Computed values

the potassium trichloride(001) surface [No. 2] (22.8 Å film) was studied in GW (G0W0@r²SCAN), where its calculated minimum direct band gap equals 5.786 eV.
Within sX-LDA, MgCuP [No. 129] (remark: doubtful: the gap is so narrow that the bands may be crossed or inverted) is found to have a calculated minimum direct band gap of 0.906 eV.
Within HSE12s, the Ag2SiTe3(010) surface [No. 36] (3.8 Å film) is found to have a calculated minimum direct band gap of 2.223 eV.
the CsKC2(010) surface [No. 62] (11.7 Å film) was studied in DFT-HSE06, where its calculated minimum direct band gap equals 3.394 eV.